{"formula": "Cu2ZnGeSeSTe2", "sg": "Cm", "xc": "r²SCAN+D3(BJ)-ATM", "volume [Å³/atom]": 23.2}
{"formula": "Cu₂CaSe₂", "sg": "P3̄m1", "xc": "GGA-PBEsol", "remark": "without LO-TO splitting", "top optical phonon [cm-1]": 217}
{"formula": "Ge₃Ga₃Sb₃SeS₂", "sg": "P31m", "case": "ε_[112̄0] = -2%, uniaxial", "xc": "HSE06+D3(BJ)", "calculated band gap [eV]": 0.65}
{"formula": "ordered Mg₀.₅Cd₀.₂₅Zn₀.₂₅Te", "sg": "R3m", "xc": "PBEsol+D3(BJ)", "mean electron mass [m_e]": 0.12}